Computed values

formula; space group; theory; remark; elastic Debye temperature [K]
TaVIn; Imma; GGA-PBEsol; -; 333.9
Cs3ClI2; P-3m1; GGA-PBEsol; -; 104.3
NbGaBr6; R-3; GGA-PBEsol; -; 147.8
LaAuS2O; P2_1; GGA-PBEsol; -; 178.0
Nb5Ge; Cmmm; PET-MAD-S 1.6 (machine-learned potential); -; 303.4
Mg2CuAlSe4; I-42m; GGA-PBEsol; -; 258.2
InB2P2Sb; P3m1; GGA-PBEsol; -; 392.0
WVZrSnS8; P-1; GGA-PBEsol; -; 288.8
MgCd5S4Se2; Cm; SevenNet-0 (machine-learned potential); -; 198.2
Pb2ZnSnSe4; P2/m; GGA-PBEsol; -; 199.8
CaYCuAl; F-43m; GGA-PBEsol; -; 306.5
FeRu3Pt8; C2/m; SevenNet-l3i5 (machine-learned potential); not the ground state; 249.5
Sr3VPO8; R3m; GGA-PBEsol; -; 409.0
AgGa5S4Se4; P-42m; GGA-PBEsol; -; 241.7
MgZnSn; F-43m; GGA-PBEsol; -; 258.7
LaTeF; P4/nmm; DFT-LDA; -; 285.1